Computed values

O-covered Pt(111) (0.25 ML, fcc sites, 2×2), C atom (in C9H15Pt; bonded to 3 H and Pt; 4.4 Å above the adsorbate-free surface's top heavy atom; one of 2 alike) of the adsorbed product of the step Pt(MeCp)Me3 → C9H15Pt* + H* (Pt(MeCp)Me3 dissociates at a C-H bond of the ring's methyl), areal coverage of 0.94 per square nanometer
functional: PBEsol ΔSCF on r2SCAN+rVV10 geometries
remark: its lab check passed, but had no case like this; the program warned about the relaxation's electronic state; the product may have lower forms; a charge-transfer final state, so the main line may lie higher
C 1s binding energy (referenced to the Fermi level, calibrated to one measured line): 283.72 eV

gas-phase ligand exchange MoO2(acac)2 + BH3 → MoH(O)2(acac) + BH2OC(CH3)(CHC(CH3)(O)), acac: acetylacetonate
functional: transition-state theory with Eckart tunneling on PW6B95-D3(BJ)//ωB97X-D3(BJ) (ωB97X-V for some structures)
remark: not checked against measurements; overstated, as the saddle lies below the reactants
log10 rate constant (cm3 molecule-1 s-1, 100 °C, high-P limit): -12.3
log10 rate constant (cm3 molecule-1 s-1, 200 °C, high-P limit): -12.6
log10 rate constant (cm3 molecule-1 s-1, 300 °C, high-P limit): -12.8
log10 rate constant (cm3 molecule-1 s-1, 400 °C, high-P limit): -12.9

rutile germania, point defect Sc_Ge, total magnetization (μB): 1 for q = 0, 0 for q = -1
functional: HSE06 hybrid DFT
remark: such barriers missed their lab check, and real ones can be far lower
classical electron trapping barrier from configuration-coordinate potential energy curves, defect charge 0 before capture: 0.86 eV

amorphous mixed oxide of indium, gallium and zinc in the atomic proportions 1:1:2, O atom (of those within 4 Å) whose 1s level changes most at an O vacancy (charge +2)
functional: r2SCAN ΔSCF
remark: not checked against measurements; a learned potential made the glass; without the cell's charged background, about 0.2 eV higher per unit of positive charge; some sites aren't minima in HSE06; most sites include a lasting rearrangement of the glass
site-averaged O 1s CLS (35 sites, site BE minus mean O BE in the defect-free film): 0.33 eV
O 1s core-level binding energy shift relative to the O average in the defect-free film (minimum over 35 sites): -0.94 eV
shift in O 1s core-electron binding energy (ΔCEBE) from the O average of the film without defects, maximum of 35 sites: 1.07 eV
ΔE_B(O 1s) averaged over the 3 sites with a first coordination shell of 1 Ga and 2 Zn, measured from the mean O value in the film without defects: 0.17 eV
ΔE_B(O 1s) averaged over the 5 sites with a first coordination shell of 1 Ga and 3 Zn, measured from the mean O value in the film without defects: 0.74 eV
ΔE_B(O 1s) averaged over the 3 sites with a first coordination shell of 2 In and 2 Zn, measured from the mean O value in the film without defects: 0.33 eV